DFT results

- Mg₂CdZn₂O₅ (R3m): DFT (LDA) theoretical smallest direct gap 0.649 eV
- K2NaAlF6 (Fm-3m), -2% biaxial strain in the (111) plane: DFT-r2SCAN theoretical smallest direct gap 8.355 eV
- zinc-blende CdS, +3% uniaxial strain along [001]: B3LYP theoretical smallest direct gap 2.317 eV; vs lab value: unstrained CdS (sphalerite, F-43m): band gap = 2.4 eV
- akimotoite (MgSiO₃) (R3̄), +3% biaxial strain in the (0001) plane, other dimensions held: HSE06+D3(BJ)-ATM theoretical smallest direct gap 7.086 eV; vs lab value: unstrained MgSiO3 (enstatite, Pbca): band gap = 8.8 eV (300 K, normal-incidence specular reflectance)
- Sr2HfSnO6 (C2/m), at 12 GPa: DFT-PBEsol theoretical smallest direct gap 4.736 eV
- MgZnGaAl₃O₈ (R3m), +0.8% biaxial strain in the (0001) plane: HSE06@PBE theoretical smallest direct gap 5.737 eV
- B2 CsAu, at 1 GPa: GLLB-SC theoretical smallest direct gap 3.208 eV
- Ge₂SbAsTe₅ (P3m1), -0.75% biaxial strain in the (0001) plane: HSE06@PBE (remark: doubtful: the step to a band edge, which was taken from another method's bands, may not hold here) theoretical smallest direct gap 0.437 eV
- MgHg₂ZnS₄ (Pmm2): DFT-PBEsol theoretical smallest direct gap 0.591 eV
- ordered ZnS₀.₅Se₀.₅ (P3m1): DFT-HSE06 theoretical smallest direct gap 2.747 eV
- CaLiAs (P6̄2m): revPBE theoretical smallest direct gap 1.318 eV
- AuBr (P4₂/ncm), -0.8% biaxial strain in the (001) plane: PBE0@PBE theoretical smallest direct gap 3.112 eV
- antifluorite Li₂Se (Fm3̄m): DFT-HSE06 theoretical smallest direct gap 4.311 eV
- Na₂TaNbO₆ (P4/m), +3% biaxial strain in the (001) plane, other dimensions held: DFT-PBE theoretical smallest direct gap 1.906 eV
- Pb5Se3Te2 (C2/m), -2.4% biaxial strain in the (0001) plane, other dimensions held: DFT-PBEsol (remark: doubtful: the gap is so narrow that the bands may be crossed or inverted) theoretical smallest direct gap 0.219 eV
- Pb2TlTaO6 (Fm-3m): DFT-HSE06 theoretical smallest direct gap 3.333 eV
- Cd₂SnGeO₆ (R3), at 4 GPa: PBE+D3(BJ) theoretical smallest direct gap 1.636 eV
- Al3InAs4 (P-43m), -1% uniaxial strain along [110]: PBE+D3 theoretical smallest direct gap 1.276 eV
- AuGaCl₄ (C2/m): DFT-PBE theoretical smallest direct gap 1.279 eV
- Cd₅Zn₅S₂Te₈ (Cm), +2% biaxial strain in the (100) plane: DFT-PBEsol theoretical smallest direct gap 0.368 eV
- AgNaBeF₄ (P6₃): DFT-r2SCAN theoretical smallest direct gap 3.031 eV
- ordered Sc₀.₅Al₀.₅N (P4/mmm), -2% uniaxial strain along [100]: GW (G0W0 from PBE) theoretical smallest direct gap 1.553 eV
- ordered Ge₀.₂₅Si₀.₇₅O₂ (P3): WC theoretical smallest direct gap 4.827 eV
- Ba2SrTeO6 (R-3): DFT-r2SCAN theoretical smallest direct gap 4.376 eV